DFT results

* Si dangling bond (three O back bonds) near the interface of SiO$_{2}$ with the polar faces of 4H-SiC, 4.6 Å into the amorphous SiO2 from interface 1, the Si face, (0001), of 4H-SiC against SiO2, total charge 0, reaction: Si• + H2S → Si-SH + H: HISS (remark: one path at one site in one model; an end point may not be fully relaxed; the path dips below its start; not checked against measurements) energy of the initial state relative to the neutral dangling bond alone and H2S in the gas 0.25 eV